Computed values

harmonic transition-state theory on RPBE//rev-vdW-DF2 gives the formation of C* and O* from surface-bound CO on the (110) facet of Mo with preadsorbed Cl at an areal density of 8.9 nm⁻² (slab cell with a surface area of 1.12 nm²) (remark: the barrier may be too high, as the path starts above the reactants' lowest state; any barrier to entering the layer is left out) a common logarithm of the reaction probability per surface collision from the gas phase at 300 °C, layer blocking not included of -16.2.